Computed values

According to r2SCAN+rVV10, the etch step (*Si)(*SiF)SiF2 + H(g) → (*Si)SiHF2 + *SiF• (H• breaking the Si-Si chain bond; once the site has reacted with 1 F2) on (110)-oriented silicon in which every top surface atom carries one F atom (1.25 nm² cell) has an equilibrium length of the product's new Si-H bond of 1.47 Å.